First-principles data

Calculations on a neutral Hf vacancy (site 4 of 4) in Hf4S5Te3 [Pm] (24-atom cell, from the pure elements) with TM (remark: doubtful: it includes the strain energy of another functional's geometry) yield a defect formation enthalpy ΔHf of 4.72 eV.
With PET-OMat-S (machine-learned potential), we obtain for a neutral Fe vacancy in UFe2B6 [Immm] (27-atom cell, from the pure elements) a defect formation enthalpy ΔHf of 2.54 eV.
Calculations on Sb substituting for Nb (site 1 of 2) in Ti3Nb2VN6 (titanium niobium vanadium nitride) [#25] (1 in 8) with PBEsol yield a substitution energy of 6.09 eV.
Calculations on intermetallic Ta5Pt [#65] with rMS-RPBEl yield a DOS within ~0.2 eV of EF of 0.767 states/eV per atom.